DFT results

1. hydroxylated (101) surface of α-cristobalite SiO2, 4.9 OH nm⁻², all single silanols, reaction O-MoOCl3* + H2O + H2O → O-MoOCl2(OH)* + HCl + H2O (co-reactant's ligand exchange; following O-H* + MoOCl4 → O-MoOCl3* + HCl; the grafted Mo is bonded to one O of the surface), slab model with a 1.63 nm² lateral cell: r2SCAN+rVV10 bond distance of the new Mo-O bond in the product state 1.87 Å
2. monoclinic ZrO2(-111), hydroxylated (4.5 bridging OH per nm²), reaction MoO2Cl2 → MoO2Cl* + Cl*, 1.33 nm² of surface per supercell: r2SCAN+rVV10 (remark: other bonds change too) product-state length of the newly formed Mo–O bond 1.75 Å, product-state length of the newly formed Cl–Zr bond 2.59 Å
3. Cu2O(100) with a bridging OH density of 5.6 nm⁻², as a model of the native oxide on Cu, reaction Mo(MeCp)(CO)2(NO) → Mo(MeCp)(CO)(NO)* + CO (Mo(MeCp)(CO)2(NO) = dicarbonyl(methylcyclopentadienyl)(nitrosyl)molybdenum), 1.43 nm² of surface per supercell: r2SCAN+rVV10 product-state length of the newly formed Mo–O bond 2.13 Å
4. β-Si3N4(0001) with surface group densities of 6.0 nm⁻² (OH) and 6.0 nm⁻² (NH), reaction Mo(CO)6 → Mo(CO)5* + CO, 1.50 nm² of surface per supercell: r2SCAN+rVV10 (remark: the slab has a lower form) product-state length of the newly formed Mo–O bond 2.33 Å
5. amorphous WO3 with an OH density of 4.1 nm⁻², as a model of native W oxide, reaction Mo(NtBu)2(NMe2)2 → Mo(NtBu)2(NMe2)* + NMe2* (Mo(NtBu)2(NMe2)2 = bis(tert-butylimido)bis(dimethylamido)molybdenum), 1.46 nm² of surface per supercell: r2SCAN+rVV10 (remark: one patch of a glass that a learned potential made) product-state length of the newly formed Mo–O bond 1.96 Å, product-state length of the newly formed N–W bond 1.96 Å
6. amorphous MoO3 with 4.1 OH per nm² (a model of molybdenum's native oxide), reaction MoCp2H2 → MoH(C5H5)2* + H* (MoCp2H2 = bis(cyclopentadienyl)dihydridomolybdenum), 1.46 nm² cell: r2SCAN+rVV10 (remark: one patch of a glass that a learned potential made) product-state length of the newly formed Mo–O bond 2.03 Å, product-state length of the newly formed H–Mo bond 1.70 Å